Calculated properties

dielectric-dependent PBE0 gives InGaAs$_{2}$ with a BeHfO$_{3}$ overlayer (remark: a learned potential made the glass; this method failed its lab check) a calculated insulator gap of 6.545 eV. r2SCAN+rVV10 gives pentatitanium trisilicide (0001) on ceria (111) a shortest distance across of 1.82 Å and an interface dipole of -1.42 eV. r2SCAN predicts that V2Ga5 on GaAs(110) has an interface energy of 1.12 J/m². r2SCAN predicts that largely disordered BeIr in contact with alumina, with 2 O/nm² at the interface (remark: a learned potential made the glass) has a work function of the parted electrode of 4.731 eV and a unrelaxed work of separation of 2.771 J/m². r2SCAN+rVV10 gives La(111) on TaC(110) (rock salt structure) a work of separation of 4.14 J/m², a work of adhesion (at most twice the metal's surface energy) of 1.70 J/m², a contact angle of 0 degrees and a spacing of 2.18 Å. r2SCAN+rVV10 gives the magnesium silicon arsenide (101)/silver aluminum selenide (101) interface, fit 3 (remark: this method missed its lab check) a valence offset (film less substrate) of -0.06 eV and a conduction offset (film less substrate) of -0.39 eV. r2SCAN+rVV10 gives Fm-3m MgO(100) on Pm-3m NiAl(110) (remark: this method missed its lab check) an electronic permittivity of the film along the normal of 3.02. r2SCAN gives C in place of Si at the interface of C54-TiSi2(111) on Si(001) (1.12×10¹⁴ per cm²) (remark: another sort of site lies lower; a lone dopant may differ; an idealized interface; this method failed its lab check) a segregation energy (from the interior of Si) of -1.28 eV, a segregation energy (from the interior of C54-TiSi2) of -2.71 eV, a partition energy (inside C54-TiSi2 less inside Si) of 1.43 eV and a shift of the electron barrier (doped less clean) of -0.01 eV. r2SCAN with HSE06 band edges predicts that silicon (001) covered by zirconium disilicide, with interfacial Cl (remark: this method failed its lab check) has an electron barrier of 0.34 eV and a hole barrier of 0.78 eV. r2SCAN gives Nb3Os on AlGaSb2(110) an interface energy of 0.81 J/m². r2SCAN gives gallium nitride with a Si$_{0.8}$Sn$_{0.2}$O$_{1.22}$N$_{0.52}$ overlayer (remark: a learned potential made the glass) an insulator density of 3.096 g/cm³ and an insulator's optical permittivity of 3.001. r2SCAN+rVV10 with HSE06 band edges gives the aluminum arsenide (110)/RbAgO (100) interface a valence offset (film less substrate) of 0.94 eV and a conduction offset (film less substrate) of 0.04 eV.